DFT results

Formula  Space group  Method  Remark  Calculated band gap [eV]
Li2ReBr5Cl  P1, no. 1  HSE06  not the ground state  2.54